First-principles data

Crystal & Symmetry & Case & Theory & Remark & Result \\
\hline
Si vacancy near the SiO$_{2}$ interface on both polar faces of 4H-SiC (model 3) & - & 5.8 Å into the 4H-SiC from interface 1, the Si face, (0001), of 4H-SiC against SiO2, at a site bonded to 4 C & TASK & one site in one model; the defect moves or rebonds away from this site; includes a wider rearrangement of the stack; the same calculation in HSE06 missed its lab check & effective correlation energy U (charge +1) 0.76 eV; effective correlation energy U (charge 0) -0.76 eV \\
a 3-atom Ir cluster on Si(100)-(2×1), with one Cl on each dimer atom & - & lowest form found, including any reaction with the surface & r²SCAN+rVV10 & may include a change of the surface itself; an atom lies within the surface; the lowest form lies wholly beneath the top layer; it reacts with the surface, and a lower structure may well be missing & shortest Ir-Ir distance within the cluster 2.94 Å; net Hirshfeld spin moment on the cluster 0.4 μB; adhesion energy against the free cluster frozen in this shape (positive if bound) 16.62 eV \\
gas-phase abstraction Ta((CH3)3CN)(N(CH3)2)3 + CH3 → Ta((CH3)3CN)(CH3NCH2)(N(CH3)2)2 + CH4 & - & - & PBE0-D3(BJ)//ωB97X-D3(BJ) & the same calculation in ωB97M-V missed its lab check on transition metals' reaction enthalpies & reaction enthalpy at 298 K -65.8 kJ/mol \\
Al(C$_{2}$H$_{5}$)$_{3}$* + ZrF$_{4}$* → Al(C$_{2}$H$_{5}$)$_{3}$F* + ZrF$_{3}$* on the Al-terminated D023 ZrAl$_{3}$(110) surface & - & - & rev-vdW-DF2 & the barrier may be too low, as DFT didn't follow the whole path & Zr-F distance in the transition state (breaking bond) 2.28 Å; Al-F distance in the transition state (forming bond) 2.57 Å; magnitude of the transition state's imaginary frequency (rigid slab) 45 cm-1; net Bader charge on the adsorbate in the transition state -0.98 e; zero-point correction to the forward barrier 0.01 eV \\
zinc-blende cadmium(II) telluride & F$\bar{4}$3m, no. 216 & P dopant on a Te site paired with a P dopant on a Te site (PTe–PTe), charge +2, C1 symmetry, local vibrational mode: the 5th highest of 7 found about its light atoms & r2SCAN & - & share of the mode's kinetic energy (on the other of the defect's two P) 0.80; share of the mode's kinetic energy (on a Te 2.59 Å from the defect's P) 0.11; share of the mode's kinetic energy (on one of the defect's two P) 0.05; share of the mode's kinetic energy (on a Cd 2.55 Å from the defect's P) 0.02; angle of the motion from a ⟨100⟩ direction (for the other of the defect's two P) 27 degrees \\
oxalic-acid wet-etch step that breaks the Zn-O bond of Zn(OH)(H$_{2}$O)$_{2}$-OSn(OH)$_{3}$ in water (cluster model of an IGZO- or ITO-type oxide of In, Ga, Zn or Sn) & - & 3 further explicit waters, etchant at 1 mol/L, a path on which the metal first binds the new group & ωB97M-V/SMD//B3LYP-D4 & this method missed its lab check; includes the metal's uptake of water; the metal may hold too few waters; forms with a further bridge, which can be much lower, were left out & Gibbs energy of the reactant complex relative to the separated reactants (25 °C) -136.0 kJ/mol; Gibbs energy of the first transition state relative to the separated reactants (Zn-O forms, 25 °C) -135.8 kJ/mol; Gibbs energy of the second transition state relative to the separated reactants (Zn-O forms, 25 °C) -142.6 kJ/mol; Gibbs energy of the second intermediate relative to the separated reactants (with the bond whole and a new group other than water on the metal, 25 °C) -151.0 kJ/mol; Gibbs energy of the third transition state relative to the separated reactants (Zn-O breaks, 25 °C) -141.1 kJ/mol \\
an extra Rh atom in amorphous Si2N2O & - & charge +2, Fermi level at mid-gap, mean over cells' lowest sites & DD-PBE0 on r²SCAN geometries & not checked against measurements; a learned potential made the glass; the guest binds to a flaw of the glass in some cells & solution energy (against a free Rh atom) -0.29 eV \\
magnesium- and zirconium-codoped wurtzite AlN, with 8.33% and 8.33% of cation sites occupied, respectively & - & (0001) film at 0% biaxial strain, one quasi-random Al40Mg4Zr4N48 cell, uniform polarization reversal through the layered hexagonal structure & r²SCAN+rVV10 & this method missed its lab check; real films switch at far lower fields & intrinsic coercive field from the path's steepest slope (forward) 29.3 MV/cm; intrinsic coercive field from the path's steepest slope (backward) 28.6 MV/cm \\
hafnium zirconate & Pc, no. 7 & F dopant on an O site paired with a La dopant on a Hf site (FO–LaHf), polar orthorhombic phase, Hf and Zr in alternate (001) planes, charge +1, spin 1/2, on the O site with 1 Hf and 2 Zr at a mean 2.11 Å, about C1 symmetry, nucleus: O with 2 Hf at 2.03 to 2.15 Å and 1 Zr at 2.16 Å, 4.55 Å from the atom with the most spin & DD-PBE0 on HSE06 geometries & a lower, rearranged state exists & isotropic ¹⁷O hyperfine coupling a -3.16 MHz; axial ¹⁷O hyperfine coupling b (A∥ = a + 2b) -3.94 MHz; quadrupole coupling eQVzz/h of ¹⁷O 1.35 MHz; net spin on the atom (in its Voronoi cell) 0.022 electrons \\
gas-phase dissociative ionization e⁻ + VCl3(SMe) → VCl3 + SMe⁺ (rearranged) + 2 e⁻ & - & - & r²SCAN-D4//ωB97X-D3(BJ) & not checked against measurements & thermochemical threshold energy at 0 K 10.61 eV \\
reaction Pt(CH3)3(Cp)* → Pt(CH3)2(Cp)* + CH3* on Si-terminated PtSi(011) (axes b < a < c) precovered with 17.7 Pt per nm² & - & 1.58 nm² cell & optB88-vdW//rev-vdW-DF2 & the same calculation in rev-vdW-DF2 missed its lab check on clean surfaces' barriers; an adsorbed state may be short-lived; the barrier may be far too high, as the path may not begin at the reactant's lowest pose & activation barrier from the adsorbed reactant 1.00 eV \\
amorphous oxide of Ga and Zn in the atomic ratio 1:2 & - & Zn atom (bonded to 4 O at 1.89 to 2.05 Å), defect-free, quenched sample 5 & LAK on r²SCAN geometries & such values missed their lab check; a learned potential made the glass & quadrupole coupling C_Q of ⁶⁷Zn -22.2 MHz \\
amorphous indium gallium zinc oxide with an atomic ratio of In:Ga:Zn = 1:2:1 & - & hydroxyl's O at an O vacancy holding two H (charge +2) & LAK ΔSCF on r²SCAN geometries & a learned potential made the glass; some sites include a lasting rearrangement of the glass & scatter (1σ) of the core-level O 1s binding-energy shift (over 8 sites) 0.43 eV \\
gaseous [InI3]2 & - & name: indium triiodide dimer & binary-encounter-Bethe (BEB) theory on G0W0 levels//ωB97X-D3(BJ) & not checked against measurements & total electron-impact ionization cross section at 70 eV 39.4 Å²; total electron-impact ionization cross section at 100 eV 36.3 Å²; total electron-impact ionization cross section at 200 eV 27.0 Å²; total electron-impact ionization cross section at 500 eV 15.3 Å²; total electron-impact ionization cross section at 1000 eV 9.15 Å² \\
amorphous indium gallium zinc oxide with an atomic ratio of In:Ga:Zn = 3:1:1 & - & O atom (bonded to 3 In and 1 Zn; 3.09 Å from the defect) at an O vacancy holding one H (charge +1; as H on metal; the missing O was bonded to 2 In and 2 Zn; nearest metals Zn at 1.9 Å, Zn at 1.9 Å, In at 2.1 Å, In at 2.5 Å and Zn at 3.7 Å) & r2SCAN & such values missed their lab check; a learned potential made the glass & quadrupole coupling C_Q of ¹⁷O -1.54 MHz; field-gradient asymmetry η 0.77 \\
N-decorated O vacancy near the interface of amorphous HfO$_{2}$ on amorphous SiO$_{2}$ & - & 0.8 Å into the amorphous SiO2 from interface 1 & HSE06 & one site in one model & net spin moment (charge state +1) 0.00 μB; length of the N atom's shortest bond, to O (charge state +1) 1.502 Å; intrinsic atomic orbital (IAO) charge of the N atom (charge state +1) -0.63 e \\
intermediate in the gas-phase exchange of ligands between CoCl$_{2}$ and Al(C$_{2}$H$_{5}$)$_{3}$ to give Co(C$_{2}$H$_{5}$)Cl and Al(C$_{2}$H$_{5}$)$_{2}$Cl & - & quartet, with both the old and the new bonds & ωB97X-D3(BJ) & - & entropy at 298 K and 1 bar relative to the separated reactants -163.5 J/(mol K); Co-Al distance (additional bond between the two reactants) 2.40 Å; Co-Al Mayer bond order (additional bond between the two reactants) 0.22; Co-C distance (additional bond between the two reactants) 2.28 Å; Co-C Mayer bond order (additional bond between the two reactants) 0.40; total Hirshfeld charge on the first reactant's atoms -0.14 e \\
insertion CuCl(g) + SiHCl(g) → Cu(SiHCl$_{2}$)(g) & - & - & ωB97X-D3(BJ) & - & Cu-Cl distance (broken bond, in the product) 3.55 Å; Cu-Cl Mayer bond order (broken bond, in the product) 0.03; Cu-Si distance (new bond in the product) 2.24 Å; Cu-Si Mayer bond order (new bond in the product) 1.05; Si-Cl distance (new bond in the product) 2.07 Å; Si-Cl Mayer bond order (new bond in the product) 1.11 \\
rutile germanium oxide & - & Co dopant on a Ge site (CoGe), charge -2, spin 3/2, about D2h symmetry, nucleus: Co with 6 O at 2.01 Å, part of the defect and with the most spin & HSE06 & not checked against measurements & quadrupole coupling eQVzz/h of ⁵⁹Co -139 MHz; field-gradient asymmetry η 0.24 \\
O-doped 4H-SiC (P6₃mc, 1.3×10²¹ cm⁻³, 2.78% of C sites substituted) & - & periodic array of neutral dopants, site beside 4 Si (quasi-cubic), at the undoped r2SCAN lattice, site symmetry m, no spin-orbit coupling & TASK on r²SCAN geometries & not checked against measurements; another form is close in energy, and other methods may prefer it; other states lie between the host-like edges & calculated gap between the doped cell's filled and empty bands (at the sampled k-points) 1.533 eV \\
amorphous indium gallium zinc oxide with an atomic ratio of In:Ga:Zn = 1:1:2 & - & O atom (neighbours Zn at 1.89 Å (which has 4 O), In at 2.12 Å (6 O), In at 2.13 Å (6 O)), defect-free, quenched sample 8, 1 eV broadening, energy scale calibrated to ZnO's measured peak & LAK with a full core hole on r²SCAN geometries & not checked against measurements; a learned potential made the glass & peak cross-section of the O K-edge absorption (1st of 4 peaks) 0.72 Mb; peak cross-section of the O K-edge absorption (2nd of 4 peaks) 0.63 Mb; peak cross-section of the O K-edge absorption (3rd of 4 peaks) 0.77 Mb; peak cross-section of the O K-edge absorption (4th of 4 peaks) 0.48 Mb \\
amorphous oxide of In and Zn in the atomic ratio 2:1 & - & O atom (bonded to 2 In and 2 Zn; to 3 In without the defect; 3.12 Å from the defect) at an O vacancy (charge +2; the missing O was bonded to 2 In and 1 Zn; nearest metals In at 2.4 Å, Zn at 2.6 Å, In at 2.8 Å, In at 3.0 Å and In at 3.1 Å) & r2SCAN & not checked against measurements; a learned potential made the glass; without the cell's charged background, about 0.2 eV higher per unit of positive charge; with the core hole its sign may differ & initial-state O 1s binding-energy shift (relative to its element's mean in the defect-free film) -0.22 eV; initial-state O 1s binding-energy shift (relative to the same atom without the defect) 0.11 eV \\
H$_{2}$O adsorbed on (110)-oriented, Al/Co-terminated CoAl after prior adsorption of 13.2 O atoms per nm² & - & 0.91 nm² cell & optB88-vdW//rev-vdW-DF2 & the same calculation in rev-vdW-DF2 missed its lab check on clean surfaces; the surface itself rearranges; the layer rearranges into a higher form than its reference, and a lower one may exist; may include a further rebuilding of the surface & adsorption energy (negative if bound) -1.54 eV; change in adsorption energy from the clean surface (positive if weaker) -1.07 eV \\
amorphous In-Ga-Zn oxide (In:Ga:Zn = 4:1:1) & - & O atom (bonded to 3 In and 1 Zn at 1.94 to 2.20 Å), defect-free, quenched sample 7 & LAK on r²SCAN geometries & such values missed their lab check; a learned potential made the glass & quadrupole coupling C_Q of ¹⁷O -2.71 MHz \\
nickel monosilicide & Pnma, no. 62 & V_Ni–P complex & r2SCAN & not checked against measurements; the lowest interstitial has a host atom off its site, which may take a high barrier to reach; in the undisturbed crystal it would dissolve less, bind to vacancies much more strongly and perhaps move faster & log10 of the vacancies per host atom needed to trap half of the P (100 °C) -26.6; log10 of the vacancies per host atom needed to trap half of the P (400 °C) -14.8; log10 of the vacancies per host atom needed to trap half of the P (800 °C) -9.3 \\
initially bare Mo(110), then modified (added F: 3.6 per nm²) & - & recoil ejection of MoF from the surface, kick along the outward normal to the group MoF as a whole with ligands that it shared with its neighbours, which has 10 Mo-Mo and 2 F-Mo bonds to the surface and whose Mo lies 1.43 Å below the highest atom, 0.84 nm² cell at 0 K, one trajectory after a recoil of 9.093 eV & r²SCAN molecular dynamics & - & force pulling the MoF back (at 147.11 fs) 1.17 eV/Å; force pulling the MoF back (at 194.71 fs) 0.68 eV/Å; force pulling the MoF back (at 260.09 fs) 0.28 eV/Å \\
amorphous oxide of In and Zn in the atomic ratio 1:2 & - & Zn atom (bonded to 4 O; 3.81 Å from the defect) at an O vacancy holding one H (charge +1; as H on metal; the missing O was bonded to 3 Zn; nearest metals Zn at 1.7 Å, Zn at 1.8 Å, Zn at 2.7 Å, Zn at 2.9 Å and Zn at 3.2 Å) & LAK on r²SCAN geometries & such values missed their lab check; a learned potential made the glass; the sign means little, as η is near 1 & quadrupole coupling C_Q of ⁶⁷Zn 15.2 MHz \\
solid Al(C9H15N2)2(Me) (C9H15N2 has SMILES CC(C)(C)NCc1ccc[n-]1) & - & molecular crystal, space group P21/c, 8 formula units per primitive cell & r²SCAN+rVV10//rev-vdW-DF2 & the same calculation in rev-vdW-DF2 missed its lab check on differences between like compounds & static sublimation energy (no vibrations) 140.5 kJ/mol; sublimation enthalpy at 298 K (estimated as the static energy minus 2RT) 135.6 kJ/mol \\
ScAl & Pm$\bar{3}$m, no. 221 & Mo diffusion by exchange with a vacancy, on Al's site, paired with a vacancy of Al, rich limits set by the pure elements or spontaneous vacancies, ignoring other compounds & optB86b-vdW on r²SCAN geometries & the same calculation in r2SCAN missed its lab check; the whole cell distorts, so it may depend on the cell's size; an upper bound; diffusion in real samples may be far faster & activation energy of diffusion with equilibrium vacancies (Sc-rich) 3.40 eV; activation energy of diffusion with equilibrium vacancies (Al-rich) 4.35 eV \\
wurtzite Al$_{0.86}$Sc$_{0.14}$N(0001) thin-film capacitor with its top and bottom Ni(111) electrodes shorted together & - & 8 cation planes thick, ordered alloy with zigzag chains of the rarer cation, fcc Ni strained to fit the film, abrupt single-domain model & HSE06 band edges on the r²SCAN+rVV10 line-up & this method missed its lab check & electron barrier (interface that the polarization points away from) 2.35 eV; electron barrier (interface that the polarization points toward) 2.60 eV; hole barrier (interface that the polarization points away from) 2.50 eV; hole barrier (interface that the polarization points toward) 2.25 eV \\
4H-carborundum & - & P dopant on a C site paired with the C vacancy (PC–VC), on the hexagonal site of C and the hexagonal site of C, net spin 1 μB at charge 0 and 0 μB at charge -1 & HISS & one charge is never the lowest (negative U) & mass-weighted displacement ΔQ between the charge states (0/-1) 3.02 amu^½ Å; largest displacement of an atom between the charge states (0/-1) 0.51 Å \\
diffusion of the pair of substitutional Cu and a vacancy on Ni sites in bulk NiAl & - & - & PBEsol & the same calculation in r2SCAN missed its lab check & migration barrier 2.67 eV \\